Simulation summary

TaVCN [P63mc] / AM05 / density of states N(E) averaged over approximately EF ± 0.2 eV: 0.421 states/eV per atom
Al1 La2 Si1 [Amm2, orthorhombic] / hybrid DFT (HSE06) / density of states N(E) averaged over approximately EF ± 0.2 eV: 0.722 states/eV per atom / average Fermi velocity: 3.254 10⁵ m/s
Co4 Ga1 Y1 [F-43m, cubic] / DFT (PBEsol) / density of states N(E) averaged over approximately EF ± 0.2 eV: 1.361 states/eV per atom / spin polarization near EF: -58.04 % / polycrystalline shear modulus in the Voigt-Reuss-Hill approximation: 30.52 GPa / VRH-averaged elastic modulus E: 85.70 GPa / elastic stiffness c11: 177.2 GPa / elastic stiffness c12: 134.6 GPa
Ag2 Al2 Ga1 Ni1 Ti3 [Amm2, orthorhombic] / r²SCAN+rVV10 / density of states N(E) averaged over approximately EF ± 0.2 eV: 0.641 states/eV per atom
HfOsCoGa [F-43m], on the lattice of HfFeCoGa / DFT (PBEsol) / density of states N(E) averaged over approximately EF ± 0.2 eV: 0.202 states/eV per atom / average Fermi velocity: 2.653 10⁵ m/s / highest spin moment of any atom: 0.000 μ_B
Al1 N1 Zr6 [R-3, rhombohedral] / DFT (PBEsol) / density of states N(E) averaged over approximately EF ± 0.2 eV: 0.950 states/eV per atom / polycrystalline shear modulus in the Voigt-Reuss-Hill approximation: 40.40 GPa / VRH-averaged elastic modulus E: 108.4 GPa / elastic stiffness c11: 173.3 GPa / elastic stiffness c12: 83.69 GPa / elastic stiffness c13: 76.74 GPa
N2 S1 Sb1 Zr4 [P-6m2, hexagonal] / DFT (PBEsol) (remark: doubtful: the average over energy may be far from the value at the Fermi level itself, and can even change the other way) / density of states N(E) averaged over approximately EF ± 0.2 eV: 0.404 states/eV per atom
rhombohedral Ni3C, +2.4% (0001) biaxial strain, out-of-plane dimension fixed / DFT (r2SCAN) / density of states N(E) averaged over approximately EF ± 0.2 eV: 0.634 states/eV per atom / E_strained − E_unstrained: 15.06 meV/atom / mean in-plane normal stress in the tension-positive convention: 9.722 GPa
rock-salt ScS [Fm-3m, cubic], [001] axis strained uniaxially by -2.25% / LAK / density of states N(E) averaged over approximately EF ± 0.2 eV: 0.519 states/eV per atom / average Fermi velocity: 7.405 10⁵ m/s / E_strained − E_unstrained: 8.642 meV/atom / uniaxial stress (tension positive): -6.196 GPa
YRhAgZn [F-43m] / optB88-vdW / density of states N(E) averaged over approximately EF ± 0.2 eV: 0.578 states/eV per atom / average Fermi velocity: 5.500 10⁵ m/s
AgAcPH [P4/nmm], +2.4% shear strain between [100] and [001] / DFT (PBEsol) / density of states N(E) averaged over approximately EF ± 0.2 eV: 0.029 states/eV per atom / E_strained − E_unstrained: 2.008 meV/atom / shear stress: 1.480 GPa
C1 N1 Ti1 V1 [R3m, rhombohedral], at 7.5 GPa / r²SCAN+rVV10 / density of states N(E) averaged over approximately EF ± 0.2 eV: 0.396 states/eV per atom / average Fermi velocity: 4.527 10⁵ m/s